First-principles data

RPBE on rescaled r2SCAN geometries run on molybdenum (Mo) (space group Im-3m, No. 229), Ru_Mo-H_i pair, supercell of 108 sites, pair distance 4.76 Å, 1 shared host neighbour, H with 4 neighbouring Mo (remark: not checked against measurements) finished: pair binding energy (positive when binding is favorable) = 0.018 eV
HISS run on diamond cubic Si (space group Fd-3m), Zn on Si's site next to interstitial Cr, net spin 4 μB at charge 0 and 5 μB at charge -1 (remark: this method missed its lab check) finished: (-/0) thermodynamic transition level above the valence band edge = 1.05 eV, (-/0) thermodynamic transition level below the conduction band edge = 0.38 eV
r2SCAN on HSE06 geometries run on gallium monophosphide (GaP), zinc substitutional on gallium paired with a magnesium substitutional on gallium (Zn(Ga)–Mg(Ga)), charge -1, spin 1/2, about Cs symmetry, nucleus: P with 3 Ga at 2.33 to 2.35 Å and 1 Mg at 2.48 Å, 4.05 Å from the atom with the most spin (remark: probably depends on the cell's size) finished: spin density integrated over the atom's Voronoi cell = 0.048 electrons
PBEsol on r2SCAN geometries run on GaN(0001) with 75% of a monolayer of Cl, counted per top Ga atom, one impact of a neutral 15 eV Ar atom, θ = 0°, impact point 0.1 Å from the uppermost Ga atom, impact parameters 1.78 Å and 1.85 Å to two Cl atoms at +1.8 Å and +1.8 Å relative to the top, Ts = 0 K (remark: not checked against measurements; one trajectory, not a mean; too near zero to tell its sign) finished: ΔE from the pre-impact slab and free projectile to the relaxed slab and everything that left it, at rest = 0.08 eV
r2SCAN+rVV10 run on ferroelectric o-phase (Pca21) Hf0.5Zr0.5O2 (001) layer between two grounded W (110) contacts, 8 cation planes thick, ordered alloy, bcc W strained to fit the film, abrupt single-domain model, polarization counted from cubic fluorite, polarized from bottom to top, one added H atom between cation planes 6 and 7 from the bottom, one per 79 Å², neutral cell, planes counted from the interface the polarization points away from (remark: not checked against measurements) finished: out-of-plane polar displacement of cations relative to anions in cation layer 2 = 0.27 Å, out-of-plane polar displacement of cations relative to anions in cation layer 3 = 0.29 Å, out-of-plane polar displacement of cations relative to anions in cation layer 4 = 0.29 Å, out-of-plane polar displacement of cations relative to anions in cation layer 5 = 0.29 Å, out-of-plane polar displacement of cations relative to anions in cation layer 6 = 0.32 Å, out-of-plane polar displacement of cations relative to anions in cation layer 7 = 0.37 Å
DFT (LDA) run on orthorhombic antipolar ZrO2 (space group No. 61, Pbca) containing gadolinium on 12.5% of its cation sites and charge-balancing oxygen vacancies on 3.12% of its O sites, in-plane cell vectors of the polar phase's (111) plane scaled by 0% biaxial strain, own orientation of lowest energy, one special quasi-random Zr28Gd4O62 cell (remark: not checked against measurements; a more distorted form of the stress-free polar phase is lower) finished: energy above the polar Pca2_1 film = -19.6 meV per formula unit
DFT-r2SCAN run on amorphous InGaO_x (In/Ga = 1/5), O atom (bonded to 3 Ga; 2.66 Å from the defect) at an O vacancy holding one H (charge -1; as H on metal; the missing O was bonded to 1 In and 2 Ga; nearest metals Ga at 1.6 Å, Ga at 2.0 Å, In at 2.2 Å, Ga at 3.3 Å and Ga at 3.3 Å) (remark: not checked against measurements; a learned potential made the glass; metals trap two of the electrons, and in HSE06 such forms are almost never as stable as charge +1; without the cell's charged background, about 0.2 eV higher per unit of positive charge; with the core hole its sign may differ) finished: initial-state O 1s core-level binding energy shift relative to the O average in the defect-free film = 0.13 eV, initial-state ΔBE(O 1s) vs. the same atom without the defect = -0.17 eV
RPBE ΔSCF on r2SCAN+rVV10 geometries run on bare TiN(100), Sn atom (bonded to 4 Cl) of intact adsorbed SnCl4, coverage 0.86 per nm² (remark: not checked against measurements) finished: Sn 3d5/2 BE shift from Sn with 4 bonded Cl neighbors in SnCl4 vapor (WF of the adsorbate-free surface added) = -5.25 eV
r2SCAN-D4/SMD//B3LYP-D4 run on cleavage of the Si-H bond of SiH2(GeH3)-H (a cluster model of SiGe) by OH⁻ with N(CH3)4⁺ in aqueous solution, 3 additional explicit water molecules, 1 M preassociated etchant, associative pathway (remark: this method missed its lab check; the change with temperature is unreliable) finished: log10 k (Eyring, per bond, k in s⁻¹, 80 °C, 1 M preassociated etchant) = 1.6
r2SCAN+rVV10 run on polar orthorhombic (Pca21) Hf0.5Zr0.5O2 with Ba on 3.12% of the cation sites and compensating vacancies on 1.56% of the O sites, clamped to the polar phase's (111) plane at -2% biaxial strain, in its own lowest orientation, one quasi-random Zr16Hf15BaO63 cell (remark: not checked against measurements) finished: shortest pseudocubic lattice parameter = 5.007 Å, intermediate pseudocubic lattice parameter = 5.051 Å, long-axis lattice parameter of the pseudocubic cell = 5.225 Å
DFT-r2SCAN run on titanium diboride (TiB2) (space group P6/mmm, No. 191), Mn in solid solution, chemical-potential range limited by precipitation of the pure elements or by vacancies forming spontaneously, without other compounds as competing phases (remark: this method missed its lab check; may not be converged with the cell's size; this route is in doubt) finished: Q (V_Ti mechanism, equilibrium, Ti-rich, from the most stable site) = 10.67 eV, activation energy for Ti-vacancy-mediated diffusion at equilibrium under B-rich conditions, referenced to the most stable site = 7.31 eV
PBEsol on r2SCAN geometries run on iridium interstitial in amorphous Hf2Si2O5N2, midgap Fermi level (remark: not checked against measurements; a learned potential made the glass; no lower charge was tried) finished: ground-state charge state = -1 e